O9Si2SnZn3 (C2) / sX-LDA (remark: doubtful: it includes the strain energy of another functional's geometry) / mixing energy relative to ZnSiO3 and ZnSnO3 in the Amm2 structure -6.951 meV per atom
O9SiSn2Zn3 (C2) / DFT-r2SCAN / mixing energy relative to ZnSiO3 and ZnSnO3 in the Amm2 structure -5.945 meV per atom